Calculated properties

## trigonal VHfAg<sub>2</sub>O<sub>5</sub> (#147)
r²SCAN+U results
formation energy from the elements: -2.18 eV/atom